When the V$_{\mathrm{O}}^{0}$ defect (4-fold site) in TiHf$_{3}$O$_{8}$ [I-42m, no. 121] (24 atoms/cell) is calculated with PBE, the maximum change in position of a host atom is 0.188 Å.
When the Sn$_{\mathrm{i}}^{0}$ defect in SnSi$_{4}$C$_{5}$ [P3m1, no. 156] (30 atoms/cell) is calculated with PBEsol, the maximum change in position of a host atom is 1.482 Å.
We ran PBE on the V$_{\mathrm{O}}^{0}$ defect (5-fold site) in SnTiSr$_{2}$O$_{6}$ [C2/m, no. 12] (30 atoms/cell) and found that its maximum change in position of a host atom is 0.404 Å.
We ran PBE on the Au$_{\mathrm{i}}^{0}$ defect in L12 Au$_{3}$Pd (32 atoms/cell) and found that its maximum change in position of a host atom is 0.499 Å.
When the H$_{\mathrm{i}}^{0}$ defect in Al$_{3}$GaIn$_{2}$N$_{6}$ [P3m1, no. 156] (36 atoms/cell) is calculated with PBE, the maximum change in position of a host atom is 0.260 Å.
When a neutral B interstitial in VBC [P-6m2] (36-atom cell) is calculated with LDA, the maximum change in position of a host atom is 0.709 Å.
When a neutral Si interstitial in GeSiS4 [I-4] (30-atom cell) is calculated with PBE, the maximum change in position of a host atom is 1.846 Å.
We ran rev-vdW-DF2 on the Mo$_{\mathrm{i}}^{0}$ defect in 2H-molybdenum diselenide (24 atoms/cell) and found that its maximum change in position of a host atom is 1.042 Å.
When the Mo$_{\mathrm{i}}^{0}$ defect in WMoS$_{4}$ [P-6m2, no. 187] ((0001)-oriented, in-plane biaxial strain of -1%, supercell size 24 atoms) is calculated with rev-vdW-DF2, the maximum change in position of a host atom is 0.958 Å.
When the Li$_{\mathrm{i}}^{0}$ defect in willemite-II silicon nitride (28 atoms/cell) is calculated with PBEsol, the maximum change in position of a host atom is 0.211 Å.
We ran PBE on the V$_{\mathrm{O}}^{0}$ defect (next to 1 Si) in hafnium silicate [Cmmm, no. 65] (24 atoms/cell) and found that its maximum change in position of a host atom is 0.182 Å.
When the Cu$_{\mathrm{i}}^{0}$ defect in Ge$_{5}$C$_{3}$ [P-43m, no. 215] (32 atoms/cell) is calculated with r2SCAN, the maximum change in position of a host atom is 0.141 Å.
When the In$_{\mathrm{i}}^{0}$ defect in Al$_{5}$In$_{2}$AsSb$_{6}$ [P1, no. 1] (28 atoms/cell) is calculated with PBEsol, the maximum change in position of a host atom is 0.378 Å.
We ran PBE on a neutral P interstitial in Al2NP [R3m] (28-atom cell) and found that its maximum change in position of a host atom is 1.100 Å.
We ran PBE on the O$_{\mathrm{i}}^{0}$ defect in Ni$_{2}$Pd [P-3m1, no. 164] (27 atoms/cell) and found that its maximum change in position of a host atom is 0.270 Å.
When the H$_{\mathrm{i}}^{0}$ defect in GaCu$_{3}$ [P6$_{3}$/mmc, no. 194] (24 atoms/cell) is calculated with PBE, the maximum change in position of a host atom is 0.162 Å.
When the Ta$_{\mathrm{i}}^{0}$ defect in TaMoS$_{4}$ [P-6m2, no. 187] (24 atoms/cell) is calculated with PBE+D3(BJ), the maximum change in position of a host atom is 0.186 Å.
We ran PBE on the H$_{\mathrm{i}}^{0}$ defect in W$_{3}$TaSi$_{8}$ [C2/m, no. 12] (36 atoms/cell) and found that its maximum change in position of a host atom is 0.130 Å.
We ran PBEsol on the Cu$_{\mathrm{i}}^{0}$ defect in Hf$_{3}$Si$_{3}$N$_{8}$ [R3, no. 146] (28 atoms/cell) and found that its maximum change in position of a host atom is 0.242 Å.
When the Ga$_{\mathrm{i}}^{0}$ defect in MgGaInO$_{4}$ [R3m, no. 160] (28 atoms/cell) is calculated with LDA, the maximum change in position of a host atom is 1.150 Å.
When the Cu$_{\mathrm{i}}^{0}$ defect in InY$_{3}$N$_{4}$ [Pmmm, no. 47] (32 atoms/cell) is calculated with PBEsol, the maximum change in position of a host atom is 0.759 Å.
We ran PBE on the C$_{\mathrm{i}}^{0}$ defect in manganese sulfide [I-4m2, no. 119] ((001)-oriented, in-plane biaxial strain of +2%, supercell size 32 atoms) and found that its maximum change in position of a host atom is 0.658 Å.
When the P$_{\mathrm{i}}^{0}$ defect in Ga$_{4}$P$_{3}$As [P-4m2, no. 115] (32 atoms/cell) is calculated with PBE, the maximum change in position of a host atom is 0.650 Å.
We ran PBE on the F$_{\mathrm{i}}^{0}$ defect in Ga$_{4}$CaBaP$_{4}$ [P-3m1, no. 164] (30 atoms/cell) and found that its maximum change in position of a host atom is 0.230 Å.